DFT results

formula; space group; method; DOS at the Fermi level (SOC included) [per eV per atom]
Ba-Rh-Sn compound Ba₂Rh₂Sn₃; C2/m; r²SCAN; 0.43